When tetragonal WMo<sub>2</sub>Pt<sub>2</sub> (I4mm) is calculated with AM05, the electronic DOS in a window of about ±0.2 eV centered on the Fermi energy is 0.570 states/eV per atom. When calcium silicofluoride (R-3) is calculated with r²SCAN (remark: doubtful: it relaxed to a cell whose proportions differ from the given one's by over 8%), the formation energy is -3.8 eV per atom. As measured, CaSiF6 (tetragonal) has a formation enthalpy of -2824 kJ/mol (298.15 K). When La4GeP2Se (Imma) is calculated with vdW-DF-C09, the electronic DOS in a window of about ±0.4 eV centered on the Fermi energy is 0.330 states/eV per atom. When MoSe2 (C2/m) (at 1 GPa) is calculated with rVV10, the volume is 21 Å^3/atom. We ran PET-MAD-S 1.6 (machine-learned potential) on Ca2HFBr2 (P-4m2) (remark: doubtful: it relaxed to a cell whose proportions differ from the given one's by over 8%) and found that its lowest zone-center optical phonon frequency (negative if imaginary) is 80.61 cm-1. When alpha-CO is calculated with PBEsol+D3, the calculated minimum direct band gap is 5.682 eV. When orthorhombic Au<sub>2</sub>Pd<sub>3</sub>NiIn<sub>2</sub> (Amm2) is calculated with PBEsol (remark: without LO-TO splitting), the highest optical phonon frequency at Γ is 202 cm-1. We ran PBEsol on tetragonal TiFePd<sub>2</sub> (I4/mmm) and found that its polycrystalline longitudinal sound velocity is 5.720 km/s, its aggregate shear-wave velocity V<sub>S</sub> is 3.072 km/s and its Debye temperature from elastic wave velocities is 425.2 K. When tetragonal ordered Ga<sub>0.8</sub>Al<sub>0.2</sub>As (I-4) is calculated with r²SCAN, the volume is 23 Å^3/atom. We ran PBEsol on tetragonal NbWFe<sub>2</sub>Co<sub>8</sub> (P-4m2) (+1.5% (100) biaxial strain) and found that its magnetic moment is 1.0 Bohr magnetons per atom. When monoclinic NbTa<sub>2</sub>W<sub>5</sub> (Pm) is calculated with PBEsol+DMFT, the max. long-lived d moment (PM state) is 0.000 μ_B, the largest equal-time local magnetic moment of any d shell is 1.701 μ_B and the quasi-particle mass in units of the bare band mass is 1.010. When trigonal Pb<sub>2</sub>ZrO<sub>6</sub> (P-3m1) is calculated with r²SCAN, the volume is 12 Å^3/atom.